With DFT (r2SCAN), we obtain for YAlGe (#63) a resistivity at 300 K (a) of 14 μΩ cm, a resistivity at 300 K (b) of 28 μΩ cm and a resistivity at 300 K (c) of 17 μΩ cm. Calculations on CuMgP₂O₇ (#2) with DFT (r2SCAN) (remark: without LO-TO splitting) yield a top optical phonon of 1190 cm-1. Calculations on n-type conduction in orthorhombic lithium titanyl phosphate with r2SCAN+SOC (remark: The electrons are so heavy that they may hop rather than move in bands, which the calculation assumes) yield a Seebeck coefficient at 900 K (doping 1e+18 per cm³) of -876 μV/K, a Seebeck coefficient at 900 K (doping 1e+19 per cm³) of -678 μV/K, a Seebeck coefficient at 900 K (doping 1e+20 per cm³) of -479 μV/K and a Seebeck coefficient at 900 K (doping 1e+21 per cm³) of -281 μV/K. Calculations on CsCa(CO₃)F (#189) with DFT (r2SCAN) (remark: signs depend on the cell's orientation) yield an electrons' part of the Pockels coefficient (r11) of -0.80 pm/V.